Simulation summary

Zr$_2$Ti$_2$N$_3$(001) surface [C2/m, no. 12] (thickness t = 15.3 Å) was studied in r²SCAN+SOC (remark: doubtful: it includes the strain energy of another functional's geometry), where its surface energy equals 2.12 J/m².

Within r²SCAN, Pt$_4$Cu$_5$(001) surface [I4/mmm, no. 139] (thickness t = 5.7 Å) is found to have a surface energy of 2.01 J/m².

Within PBEsol, Ta$_5$Mo$_4$(100) surface [I4/mmm, no. 139] (thickness t = 4.8 Å) is found to have a surface energy of 3.67 J/m².

Within PBEsol, Ca$_3$Ga$_2$Ge$_2$(100) surface [Immm, no. 71] (thickness t = 10.1 Å) is found to have a surface energy of 1.11 J/m².

Pb$_4$SnSe$_2$Te$_3$(010) surface [Cm, no. 8] (thickness t = 8.9 Å) was studied in r²SCAN+rVV10 (remark: doubtful: it includes the strain energy of another functional's geometry), where its surface energy equals 0.40 J/m².

MgNb$_2$S$_4$(100) surface [Pnnm, no. 58] (thickness t = 8.6 Å) was studied in r²SCAN, where its surface energy equals 1.56 J/m².

The (001) surface of BaCrO4 [Cmcm] (15.9 Å film) was studied in optB88-vdW (remark: doubtful: it includes the strain energy of another functional's geometry), where its surface energy equals 0.39 J/m².

Within PBEsol, the (110) surface of HfNiGe [F-43m] (6.1 Å film) is found to have a surface energy of 2.40 J/m².

Within r²SCAN, YHOSe(100) surface [P2$_1$/m, no. 11] (thickness t = 15.4 Å) is found to have a surface energy of 0.54 J/m².

VAgAl$_2$(110) surface [P4/mmm, no. 123] (thickness t = 7.8 Å) was studied in vdW-DF-C09 (remark: doubtful: it includes the strain energy of another functional's geometry), where its surface energy equals 1.83 J/m².

Within PET-OMat-S (machine-learned potential), CaZn$_2$GaAl(100) surface [I$\bar{4}$m2, no. 119] (thickness t = 6.1 Å) is found to have a surface energy of 0.82 J/m².

The (100) surface of rutile CrO2 [P42/mnm] (8.8 Å film) was studied in rev-vdW-DF2+U (remark: doubtful: it includes the strain energy of another functional's geometry), where its surface energy equals 1.56 J/m².

MoGaO$_4$(110) surface [I4$_1$md, no. 109] (thickness t = 9.2 Å) was studied in MS-PBEl (remark: doubtful: it includes the strain energy of another functional's geometry), where its surface energy equals 0.72 J/m².

Ag$_4$Al$_5$(100) surface [P$\bar{1}$, no. 2] (thickness t = 8.1 Å) was studied in PET-MAD-S 1.6 (machine-learned potential), where its surface energy equals 1.11 J/m².

Within PET-OMat-S (machine-learned potential), ScHfGe$_4$(010) surface [Amm2, no. 38] (thickness t = 7.6 Å) is found to have a surface energy of 1.41 J/m².

Ta$_2$AlC MAX phase(11$\bar{2}$0) surface [P6$_3$/mmc, no. 194] (thickness t = 6.1 Å) was studied in r²SCAN, where its surface energy equals 2.93 J/m².

Within r²SCAN, Ba$_2$SbSnP(100) surface [P2$_1$/m, no. 11] (thickness t = 22.1 Å) is found to have a surface energy of 0.30 J/m².

Within r²SCAN, ordered In$_{0.25}$Ga$_{0.75}$(100) surface [I4/mmm, no. 139] (thickness t = 6.1 Å) is found to have a surface energy of 0.50 J/m².

Within HSE06, Mg$_3$Ga(111) surface [Pm$\bar{3}$m, no. 221] (thickness t = 7.5 Å) (remark: doubtful: it includes the strain energy of another functional's geometry) is found to have a surface energy of 0.59 J/m².

Lu$_2$Cu$_2$In(101) surface [P4/mbm, no. 127] (thickness t = 9.8 Å) was studied in AM05 (remark: doubtful: it includes the strain energy of another functional's geometry), where its surface energy equals 1.63 J/m².

CsTl$_2$NbTe$_4$(001) surface [I$\bar{4}$2m, no. 121] (thickness t = 13.5 Å) was studied in PBEsol, where its surface energy equals 0.10 J/m².

The (10-10) surface of HfAu2Al [P63/mmc] (3.8 Å film) was studied in BEEF-vdW (remark: doubtful: it includes the strain energy of another functional's geometry), where its surface energy equals 1.49 J/m².

Within HSE12s, BeCdSe$_2$(100) surface [Pna2$_1$, no. 33] (thickness t = 13.5 Å) (remark: doubtful: it includes the strain energy of another functional's geometry) is found to have a surface energy of 0.35 J/m².

Within r²SCAN+SOC, CuBSSe(010) surface [Cc, no. 9] (thickness t = 3.6 Å) (remark: doubtful: it includes the strain energy of another functional's geometry) is found to have a surface energy of 0.23 J/m².